At the r2SCAN level, the (F_i + Zn_Si) complex in c-silicon (charge 0, Cs symmetry, local vibrational mode: the only one, mainly a stretch of Si-F) shows a vibrational frequency in the harmonic approximation of 763 cm^-1, a harmonic mode frequency ω (64-site supercell, Brillouin zone sampled at one point) of 751 cm^-1 and an ω_harm (²⁸Si → ³⁰Si at one Si 1.64 Å from defect F) of 754 cm^-1.
According to rev-vdW-DF2, the band of the antisymmetric N-H stretch of weakly hydrogen-bonded NH2 bonded to Si (5 modes per cell) at the reacting site after the step N-H* + MoCl5 → N-MoCl4* + HCl on β-Si3N4(0001) with NH2 and NH coverages of 6.0 and 6.0 nm⁻² (1.5 nm² supercell) (remark: such values missed their lab check in r2SCAN+rVV10; the product may have lower forms) has a mean harmonic wavenumber weighted by IR intensity of 3493 cm^-1.
According to r2SCAN, the (S_O + P_Si) complex in quartz (silica) in #154 (charge -1, C1 symmetry, local vibrational mode: the 2nd highest of 2 found about its light atoms, mostly of atoms other than the defect's P, in a phonon gap) (remark: its lab check passed, but had no case like this; further local modes may be missing) has a vibrational frequency in the harmonic approximation of 919 cm^-1.
At the r2SCAN level, the (N_i + Ta_Hf) complex in monoclinic hafnia in #14 (charge 0, at a 3-fold site of O, C1 symmetry, local vibrational mode: the only one, mainly a stretch of O-N) (remark: its lab check passed, but had no case like this) shows a vibrational frequency in the harmonic approximation of 921 cm^-1, a localised-mode wavenumber in the harmonic approximation for ¹⁵N rather than ¹⁴N on the defect's N site of 904 cm^-1 and a harmonic frequency ω with an O atom 1.49 Å away from the defect's N labeled as ¹⁸O instead of ¹⁶O of 903 cm^-1.
According to r2SCAN+rVV10, the band of the O-H stretch of OH bonded to two Al (the higher in wavenumber of 2 such; 3 modes per cell) at the reacting site before the step O-H* + SiMe2(NMe2)2 → O-SiMe2(NMe2)* + HNMe2 on hydroxylated alpha-Al2O3 (0001) carrying 15.3 × 10¹⁴ bridging OH/cm² (1.4 nm² supercell) (remark: such values missed their lab check in r2SCAN+rVV10) has a mean harmonic wavenumber weighted by IR intensity of 3865 cm^-1, a 0→1 transition wavenumber (Morse oscillator estimate) of 3678 cm^-1 and a harmonic frequency ω of the deuterated analog (D for H) of 2813 cm^-1.
According to ωB97X-D3(BJ), gaseous TiOF2 (name: difluorooxotitanium) has a harm. freq. (mode 1/6, ascending) of 57 cm^-1, a harm. freq. (mode 2/6, ascending) of 202 cm^-1, a harm. freq. (mode 3/6, ascending) of 278 cm^-1, a harm. freq. (mode 4/6, ascending) of 673 cm^-1, a harm. freq. (mode 5/6, ascending) of 785 cm^-1 and a harm. freq. (mode 6/6, ascending) of 1129 cm^-1.
At the ωB97X-D3(BJ) level, gaseous RhF3⁺ (doublet, cation of: rhodium trifluoride) (remark: a ground state's spin is unsure) shows a harm. freq. (mode 1/6, ascending) of 137 cm^-1, a harm. freq. (mode 2/6, ascending) of 172 cm^-1, a harm. freq. (mode 3/6, ascending) of 178 cm^-1, a harm. freq. (mode 4/6, ascending) of 764 cm^-1, a harm. freq. (mode 5/6, ascending) of 792 cm^-1 and a harm. freq. (mode 6/6, ascending) of 792 cm^-1.
According to r2SCAN+rVV10, a gain peak (mostly the Si-H stretch of SiH bonded to Ge and two Si) in the infrared difference spectrum (after less before, reacting groups only, field normal to the surface, 20 cm-1 line width) of the step GeH4(g) → GeH3* + H* (at the two atoms of one dimer (bare Si and bare Si)) on clean Si0.75Ge0.25(001)-2×1 (2.4 nm² supercell) (remark: the product may have lower forms) has a vibrational frequency in the harmonic approximation of 2156 cm^-1.
At the PBEsol at r2SCAN's lattice level, As on C's site next to interstitial C in C in Fd-3m (charge 0, Cs symmetry, local vibrational mode: the 2nd highest of 4 found about its light atoms, mostly of atoms other than the defect's C) (remark: the defect's name may not fit its relaxed structure; the defect has a further local mode, which wasn't calculated) shows a vibrational frequency in the harmonic approximation of 1614 cm^-1.
At the r2SCAN+rVV10 level, the band of the in-plane vibration of H bonded to three W (the lower in wavenumber of 2 such; one mode per cell) at the reacting site before the step Cl* + H* → HCl (earlier: HCl dissociates at a bond to H) on uncovered (110) face of tungsten (1.1 nm² supercell) (remark: such values missed their lab check in r2SCAN+rVV10) shows a vibrational frequency in the harmonic approximation of 793 cm^-1 and a harmonic frequency ω of the deuterated analog (D for H) of 561 cm^-1.
At the ωB97X-D3(BJ) level, gaseous LuH2 (name: lutetium dihydride) shows a harm. freq. (mode 1/3, ascending) of 463 cm^-1, a harm. freq. (mode 2/3, ascending) of 1492 cm^-1 and a harm. freq. (mode 3/3, ascending) of 1556 cm^-1.
At the PBEsol level, the band of the bend of OH bonded to Ga (the lower in wavenumber of 2 such; one mode per cell) on amorphous InGaZnO4 with a surface OH density of 6.9 nm⁻² (1.2 nm² supercell) (remark: such values missed their lab check in r2SCAN+rVV10; one small patch, and a learned potential made the glass) shows a vibrational frequency in the harmonic approximation of 814 cm^-1.